First-principles data

r²SCAN+U predicts that Ba2CoTeO6 (Fm-3m) has a slowest magnon speed of 1.8 km/s. r2SCAN predicts that Y2Fe2Si2B (C2/m) (remark: The state that began with all its spins parallel has lost its moments, and lies 29 meV per spin above this order in r2SCAN, which is far less than parallel spins do in the model. So its spins don't follow the model, and none of these values can be relied on) has a slowest magnon speed of 93 km/s. r2SCAN predicts that Sr2FeScO5 (Cmc21) has a slowest magnon speed of 0.36 km/s. r2SCAN predicts that Fe2ZnAl3 (P4/mmm) (remark: The state that began with all its spins parallel has lost its moments, and lies 73 meV per spin above this order in r2SCAN, which is far less than parallel spins do in the model. So its spins don't follow the model, and none of these values can be relied on) has a slowest magnon speed of 100 km/s. r2SCAN gives Mg14FeVO16 (P4/mmm) a slowest magnon speed of 1.7 km/s.